vdW-DF-cx run on NiAlGe [F-43m, #216], Zn-on-Ni substitution, substitution level 1/8 finished: DOS near EF (about ±0.4 eV) = 0.285 states/eV per atom
DFT-r2SCAN run on MgPt12Ga3 [P4/mmm, #123], neutral vacant Ga site (site 1 of 2), supercell of 32 atoms finished: DOS near EF (about ±0.4 eV) = 0.683 states/eV per atom
SOGGA run on SrNi2As2O8 [R-3], neutral As-on-Ni antisite, 52-atom cell, from the pure elements (remark: doubtful: it includes the strain energy of another functional's geometry) finished: formation enthalpy = 1.3 eV
DFT-PBEsol run on RuCoNi2 [R-3m, #166], (11-20) surface, thickness t = 6.3 Å finished: γ_surf = 2.7 J m⁻²